Simulation summary

r²SCAN ΔSCF on r²SCAN+rVV10 geometries run on bare Mo(110) slab, N atom (bonded to 2 C and Sn; one of 2 alike) of intact adsorbed Sn(NMe2)4, coverage 0.89 per nm² (remark: not checked against measurements; at best metastable, as a reacted form is lower) finished: core-level N 1s binding-energy shift (relative to N bonded to 2 C and Sn in gaseous Sn(NMe2)4, after adding the adsorbate-free surface's work function) = -1.10 eV, initial-state part of the N 1s shift (relative to N bonded to 2 C and Sn in gaseous Sn(NMe2)4, after adding the adsorbate-free surface's work function) = 0.69 eV, final-state (screening) part of the N 1s shift (relative to N bonded to 2 C and Sn in gaseous Sn(NMe2)4, after adding the adsorbate-free surface's work function) = -1.79 eV